crystal & system & theory & remark & min. E_seg, E(most stable segregation site) − E(most stable site in bulk Rh) [eV] \\
\hline
Ni at the [11̄0]-tilt Σ11 (113) symmetric grain boundary in fcc Rh & 1.19 solutes per nm² of boundary & RPBE & the same calculation in r2SCAN missed its lab check & -0.08 \\